First-principles data

[RPBE] a single Os adatom on bare TiN(100) (remark: the same calculation in r2SCAN+rVV10 missed its lab check on barriers; the program warned about an electronic state): Ed (hopping, easiest direction) = 0.752 eV
[RPBE] single fluorine atom on the (0001) face of osmium (remark: the same calculation in r2SCAN+rVV10 missed its lab check on barriers): Ed (hopping, easiest direction) = 0.270 eV